Simulation summary

formula	space group	functional	remark	magnetization M [μB/atom]
manganese cobalt arsenide MnCo$_2$As$_2$	R3m	r2SCAN+rVV10	-	1.08
calcium carbide Ca$_4$C$_3$	R$\bar{3}$	DFT (r2SCAN)	-	0.00
SrWBS$_5$	P$\bar{1}$	DFT (r2SCAN)	-	0.00
YbSiN$_2$	P2$_1$/c	DFT (r2SCAN)	-	0.00
lanthanum gold carbide LaAu$_3$C$_3$	C2/m	DFT (r2SCAN)	-	0.00
ordered ZnTe$_{0.6}$Se$_{0.4}$	P2$_1$	r2SCAN+rVV10	-	0.00
Ba2SnSiAs4	I-42m	r2SCAN+rVV10	-	0.00
Cu$_2$CdSiTeSe$_3$	Cm	DFT (r2SCAN)	-	0.00
Nb$_3$Cr$_2$In intermetallic	Pmma	DFT (r2SCAN)	-	0.00
yttrium titanium nitride Y$_2$TiN$_2$	P2$_1$/m	DFT (r2SCAN)	-	0.00
Cu2HgSn2O4	P1	r2SCAN+rVV10	-	0.00
barium molybdenum nitride Ba$_2$MoN$_2$	R$\bar{3}$	r2SCAN+rVV10	-	0.00
Sc$_2$SbTe$_5$	P2/m	r2SCAN+rVV10	-	0.00
Ba2Cu6Ga11	R-3m	DFT (r2SCAN)	-	0.00
HfTi2O5	C2/c	r2SCAN+U	the magnetic order is undecided	0.25
sodium uranium oxide Na$_2$UO$_4$	Fd$\bar{3}$m	r2SCANh	-	0.00
barium calcium manganese selenide Ba$_2$CaMnSe$_4$	P2/m	DFT (r2SCAN)	-	0.00
strontium iridium germanide SrIr$_5$Ge$_3$	P6$_3$/m	DFT (r2SCAN)	-	0.00
ZnNi$_2$GeO$_5$	C2/c	r2SCAN+U	-	0.00
YSbSe	P4/nmm	r2SCAN+D4	-	0.00
lanthanum iron sulfide La$_2$FeS$_4$	C2/m	r2SCAN+rVV10	-	0.00
base-centered orthorhombic (BCO) TiNi	-	DFT (r2SCAN)	-	0.00
Sr2Pb2HoCu3O8	No. 123	DFT (r2SCAN)	4f moments left out	0.00
titanium vanadium ruthenium germanide Ti$_3$VRu$_8$Ge$_4$	Pm$\bar{3}$m	DFT (r2SCAN)	the magnetic order is undecided	0.00
ThMn2B2	I4/mmm	DFT (r2SCAN)	-	0.00
tin telluride SnTe$_3$	P$\bar{3}$m1	r2SCAN+rVV10	-	0.00
ScRuSn$_2$ intermetallic	Cmcm	DFT (r2SCAN)	-	0.00
glaserite-type K3Na(SeO4)2	P-3m1	DFT (r2SCAN)	-	0.00
calcium copper oxide Ca$_2$Cu$_2$O$_5$	C2/c	DFT (r2SCAN)	-	0.00
samarium chromium silicide SmCr$_2$Si$_2$	I4/mmm	DFT (r2SCAN)	4f moments left out	0.00
ordered Cs$_{0.5}$Li$_{0.5}$Cl	P4/nmm	PBE0	-	0.00
Mn$_4$Ni$_3$Cu$_9$ intermetallic	P4/mmm	DFT (r2SCAN)	-	0.00